DFT results

crystal & system & theory & remark & core-level Si 2p3/2 binding energy (from the vacuum level of the adsorbate-free surface, calibrated to one measured line) [eV] & core-level Si 2p3/2 binding-energy shift (relative to the substrate's own line) [eV] \\
\hline
bare Si(100), with buckled dimers (p(2×2)) & surface Si atom (bonded to 3 Si, and to S of the adsorbate; 0.3 Å below the adsorbate-free surface's top heavy atom) beside reacted EtSH (split into C2H5S (on Si) and H (on Si)), coverage 0.85 per nm² & HSE06 ΔSCF on r2SCAN+rVV10 geometries & its lab check passed, but had no case like this; other products may be lower & 104.93 & 0.64 \\